First-principles data

Mg6O8Sn [Fm-3m, No. 225], Co-for-Sn substitution (CoSn) | r²SCAN with HSE06 band edges (remark: The perfect crystal gains by a distortion that a defect or a carrier set off in another calculation, so it is probably unstable at 0 K, and these numbers are for the undistorted form; Its formation energy is below zero at every Fermi level, so either the crystal takes up this defect in bulk, or a competing phase that would limit it isn't listed) | unpaired electron count at charge +1 2 | unpaired electron count at charge 0 1 | unpaired electron count at charge -1 0.00 | unpaired electron count at charge -2 3
stannite Cu2GeHgS4 [I-42m, No. 121], Cu antisite on the Hg site (CuHg) | r²SCAN with HSE06 band edges | unpaired electron count at charge 0 1 | unpaired electron count at charge -1 0.00
cubic zirconium(IV) nitride, Cr-for-Zr substitution (CrZr) | r²SCAN with HSE06 band edges | unpaired electron count at charge +1 1 | unpaired electron count at charge 0 2 | unpaired electron count at charge -1 3
Ca4GeN4 [P21/c, No. 14], interstitial N (N_i) | r²SCAN with HSE06 band edges | unpaired electron count at charge +2 1 | unpaired electron count at charge +1 2 | unpaired electron count at charge 0 1 | unpaired electron count at charge -1 0.00